DFT results

Task: estimate the HSE06 result for PtS (P42/m) (ε_biax = +2% in the (100) plane, all other strains zero).
Answer: computed Eg^dir 1.193 eV and ⟨σ∥⟩ (tension positive) 6.657 GPa
Measurements on PtS (tetragonal, B17, P42/mmc) find a band gap of 0.64 eV (polycrystal, thermal gap, p-type).

Task: estimate the r2SCAN result for wakefieldite (YVO4) ((100)-plane biaxial strain: -1%).
Answer: computed Eg^dir 3.338 eV
In experiments on unstrained YVO4 (I41/amd), the optical gap is 4.0 eV (approximate absorption edge).

Q: What does PBEsol give for ReO3 (P6/mmm) (at the lattice parameters of WO3)?
A: The D(E) averaged from about 0.2 eV below to about 0.2 eV above EF is 0.206 states/eV per atom and the average vF is 7.185 10⁵ m/s.

Q: What does MACE-MPA-0 (machine-learned potential) give for MgCdZn4Te6 (Cm)?
A: The bulk modulus B is 42 GPa.

Task: estimate the TASK result for SrMg2PbTe4 (P2/m).
Answer: electron band mass 0.25 m_e

Q: What does PBEsol give for MgLa2FeO6 (R-3)?
A: The computed energy gap is 0.00 eV.

Task: estimate the PBEsol result for Cu2AlGaSSe3 (P1).
Answer: min. optical phonon freq. at Γ (imag. as negative) 63.98 cm-1

Task: estimate the PBEsol result for MgNbCu2 (Fm-3m).
Answer: second-order elastic constant C44 89.75 GPa, ν (Hill average) 0.306, longitudinal acoustic velocity (polycrystalline average) 5.549 km/s, polycrystalline shear wave velocity 2.931 km/s and Debye temperature derived from elastic moduli 399.6 K

Q: What does CAM-B3LYP give for Rb2NaHoF6 (I4/m)?
A: The largest atomic spin magnetic moment is 3.927 Bohr magnetons.

Q: What does PBEsol give for Ca2Au4GaGe3 (P-4m2)?
A: The D(E) averaged from about 0.2 eV below to about 0.2 eV above EF is 0.404 states/eV per atom.

Task: estimate the PET-MAD-S 1.6 (machine-learned potential) result for SrCa5Te6 (C2/m).
Answer: ΔEf -1.96 eV/atom

Q: What does SevenNet-0+D3(BJ) (machine-learned potential) give for BeCdSnO4 (I-4) (remark: without LO-TO splitting)?
A: The highest Γ-point phonon frequency is 731 cm-1.

Task: estimate the AM05 result for PdLi4 (Immm) (remark: doubtful: it includes the strain energy of another functional's geometry).
Answer: ΔEf -0.16 eV/atom

Q: What does PBEsol give for GaAlNAs (Pmm2)?
A: The computed energy gap is 0.00 eV.

Task: estimate the PBEsol result for ordered In0.5Ga0.5Bi (P3m1).
Answer: volume per atom 34.8 Å³/atom

Task: estimate the PBEsol result for Mo2RuNiSi2 (F-43m).
Answer: net spin moment 0.13 μB/atom